Calculated properties

* Ni2InGa2 (space group P-3m1): DFT (r2SCAN) states at the Fermi level 0.30 per eV per atom
* Ca-Cu-Ga compound Ca₂Cu₂Ga₃ (space group No. 12): DFT (r2SCAN) states at the Fermi level 0.36 per eV per atom
* Zr₅FeSb₂ (zirconium iron antimonide) (space group No. 140): DFT (r2SCAN) states at the Fermi level 0.81 per eV per atom
* Fr₂Cl₁₃ (francium chloride) (space group No. 2): r²SCAN+rVV10 states at the Fermi level 0.079 per eV per atom
* Zr-Pt compound Zr₂Pt (space group No. 140): DFT (r2SCAN) states at the Fermi level 0.99 per eV per atom
* Pd-Cu-Zn compound Pd₃CuZn₂ (space group No. 65): DFT (r2SCAN) states at the Fermi level 0.30 per eV per atom
* Ca-Ag-Zn compound Ca₂AgZn₆ (space group No. 225): DFT (r2SCAN) states at the Fermi level 0.52 per eV per atom
* HfTi₃In₂C₂ (hafnium titanium indium carbide) (space group No. 156): DFT (r2SCAN) states at the Fermi level 0.27 per eV per atom
* Co2NiPdAl4 (space group R-3m): DFT (r2SCAN) states at the Fermi level 0.21 per eV per atom
* V13Ga3 (space group Amm2): DFT (r2SCAN) states at the Fermi level 0.77 per eV per atom
* Ti-Ta-Ru compound TiTa₂Ru₃ (space group No. 123): DFT (r2SCAN) states at the Fermi level 0.81 per eV per atom
* LiGe (lithium germanide) (space group No. 88): DFT (r2SCAN) states at the Fermi level 0.056 per eV per atom
* BiLa₄NS₂ (space group No. 63): r²SCAN+rVV10 states at the Fermi level 0.45 per eV per atom
* Hf-Zn-Al compound Hf₂ZnAl₃ (space group No. 194): DFT (r2SCAN) states at the Fermi level 0.45 per eV per atom
* Sc-Mg compound ScMg₂ (space group No. 139): DFT (r2SCAN) states at the Fermi level 0.72 per eV per atom
* PtPS₄ (space group No. 2): r²SCAN+rVV10 states at the Fermi level 0.60 per eV per atom
* Y₂Au₃Si (yttrium gold silicide) (space group No. 25): DFT (r2SCAN) states at the Fermi level 0.40 per eV per atom
* Ti4Nb2In3C3 (space group C2/c): DFT (r2SCAN) states at the Fermi level 0.43 per eV per atom
* Mg-Co-Cu compound Mg₂Co₃Cu (space group No. 166): DFT (r2SCAN) states at the Fermi level 0.66 per eV per atom
* Mg₂IrGe₂ (magnesium iridium germanide) (space group No. 127): DFT (r2SCAN) states at the Fermi level 0.15 per eV per atom
* Sr-Ga-Bi compound Sr₂GaBi₄ (space group No. 139): r²SCAN+rVV10 states at the Fermi level 0.35 per eV per atom
* Zr-Ru-Ga compound Zr₅Ru₆Ga (space group No. 71): DFT (r2SCAN) states at the Fermi level 0.21 per eV per atom
* Ca-La-Y compound CaLa₅Y₄ (space group No. 123): DFT (r2SCAN) states at the Fermi level 0.93 per eV per atom
* Sr₃Rh₂O₇ (strontium rhodium oxide) (space group No. 139): DFT (r2SCAN) states at the Fermi level 0.39 per eV per atom
* Ho₂RuB₆ (holmium ruthenium boride) (space group No. 55): DFT (r2SCAN) states at the Fermi level 0.085 per eV per atom
* Ca₂CuGe₃ (calcium copper germanide) (space group No. 191): DFT (r2SCAN) states at the Fermi level 0.26 per eV per atom
* Ca3LaGa4 (space group P4/mmm): DFT (r2SCAN) states at the Fermi level 0.57 per eV per atom
* La₂PtGe₃ (lanthanum platinum germanide) (space group No. 69): DFT (r2SCAN) states at the Fermi level 0.53 per eV per atom
* AgCuBr3 (space group C2/c): r²SCAN+U+rVV10 states at the Fermi level 0.97 per eV per atom
* Ti2CuGa3 (space group Fmmm): DFT (r2SCAN) states at the Fermi level 0.33 per eV per atom
* Mg-Ru-Pt-Sn compound MgRuPtSn (space group No. 47): DFT (r2SCAN) states at the Fermi level 0.31 per eV per atom
* Sr2Au2Zn (space group C2/m): DFT (r2SCAN) states at the Fermi level 0.46 per eV per atom